* LiMnF3 (space group P213): r²SCAN (remark: not the ground state; doubtful: it includes the strain energy of another functional's geometry) formation enthalpy -3.00 eV/atom
* Sc4InBN6 (space group Cm): TPSS (remark: doubtful: it includes the strain energy of another functional's geometry) formation enthalpy -1.12 eV/atom